Simulation summary

We ran PBE on Ag<sub>3</sub>AuIn<sub>4</sub>N<sub>4</sub>I<sub>4</sub> (space group C2, no. 5) (-1.2% axial strain in the [010] direction) and found that its E<sub>strained</sub> − E<sub>unstrained</sub> is 0.544 meV/atom and its σ<sub>uniaxial</sub> (tensile > 0) is -0.521 GPa.
When tetragonal SrSnO3 (space group I4/mcm) (+1.5% biaxial strain in the (100) plane) is calculated with r²SCAN, the E<sub>strained</sub> − E<sub>unstrained</sub> is 5.279 meV/atom and the direction-averaged in-plane stress σ<sub>ip</sub> (positive for tension) is 4.422 GPa.
When LiFe6Ga4 (space group R-3m) (-1.5% biaxial strain in the (0001) plane) is calculated with MACE-MPA-0 (machine-learned potential), the E<sub>strained</sub> − E<sub>unstrained</sub> is 5.340 meV/atom and the direction-averaged in-plane stress σ<sub>ip</sub> (positive for tension) is -4.460 GPa.
When SnGeSi<sub>2</sub>O<sub>8</sub> (space group P1, no. 1) ((001) biaxial strain, ε = -0.5%) is calculated with rigid-ion Morse (force field), the E<sub>strained</sub> − E<sub>unstrained</sub> is 0.042 meV/atom and the direction-averaged in-plane stress σ<sub>ip</sub> (positive for tension) is -0.074 GPa.
When HfO2 (space group Pca21) (+3% biaxial strain in the (001) plane) is calculated with PET-OMat-S (machine-learned potential), the E<sub>strained</sub> − E<sub>unstrained</sub> is 22.65 meV/atom and the direction-averaged in-plane stress σ<sub>ip</sub> (positive for tension) is 8.239 GPa.
We ran PET-OMAD-S (machine-learned potential) on MgCdW2O6 (space group Pmn21) (-1.2% biaxial strain in the (010) plane) and found that its E<sub>strained</sub> − E<sub>unstrained</sub> is 2.435 meV/atom and its direction-averaged in-plane stress σ<sub>ip</sub> (positive for tension) is -3.126 GPa.
When MgZn3O4 (space group P3m1) (+2.4% biaxial strain in the (11-20) plane) is calculated with PBEsol, the E<sub>strained</sub> − E<sub>unstrained</sub> is 8.017 meV/atom and the direction-averaged in-plane stress σ<sub>ip</sub> (positive for tension) is 4.647 GPa.
When Ba2FeVO6 (space group Pmm2) (-4.5% biaxial strain in the (100) plane) is calculated with PBEsol (remark: doubtful), the E<sub>strained</sub> − E<sub>unstrained</sub> is 25.29 meV/atom.
We ran Stillinger-Weber (force field) on Zn<sub>4</sub>S<sub>3</sub>Se (space group Pm, no. 6) (uniaxially strained by +1.5% along [001], zero transverse strain) and found that its E<sub>strained</sub> − E<sub>unstrained</sub> is 1.813 meV/atom and its σ<sub>uniaxial</sub> (tensile > 0) is 1.890 GPa.
We ran PET-OMat-S+D3(BJ) (machine-learned potential) on SnGeSSe<sub>3</sub> (space group P3m1, no. 156) ((0001) biaxial strain, ε = -0.8%) and found that its E<sub>strained</sub> − E<sub>unstrained</sub> is 1.346 meV/atom and its direction-averaged in-plane stress σ<sub>ip</sub> (positive for tension) is -1.166 GPa.
We ran PBEsol on Re<sub>2</sub>N<sub>3</sub>F<sub>3</sub> (space group C2, no. 5) (+0.75% axial strain in the [001] direction) and found that its E<sub>strained</sub> − E<sub>unstrained</sub> is 0.222 meV/atom and its σ<sub>uniaxial</sub> (tensile > 0) is 0.997 GPa.
When TiO2 (space group P3121) (+3.6% biaxial strain in the (0001) plane, other dimensions held) is calculated with MACE-MPA-0 (machine-learned potential), the E<sub>strained</sub> − E<sub>unstrained</sub> is 13.24 meV/atom and the direction-averaged in-plane stress σ<sub>ip</sub> (positive for tension) is 3.378 GPa.